Computed values

formula	space group	method	absorption of a small sphere in water (400 to 700 nm) [μm²/μm³]	absorption of a small sphere in water (700 to 1350 nm) [μm²/μm³]
Hf2Pt3Zn2	C2/m	DFT (r2SCAN)	18	5.2
LaMgSn	#194	DFT (r2SCAN)	14	6.0